crystal & system & theory & remark & ⟨E⟩ of the Bi p level in the conduction band w.r.t. the valence band top [eV] & bottom of the Bi p level in the conduction band (above the valence band edge) [eV] & top of the Bi p level in the conduction band above the valence band edge [eV] & Bi p-level occupancy in the conduction band [%] & share on Bi of the Bi p level in the conduction band [%] \\
\hline
ZnO (P63mc) with Bi on 2.78% of the Zn sites (1.2×10²¹ cm⁻³) & periodic array of neutral dopants, at the undoped r2SCAN lattice, no spin-orbit coupling & LAK on r2SCAN geometries & not checked against measurements & 3.98 & 3.82 & 4.32 & 0.0 & 32 \\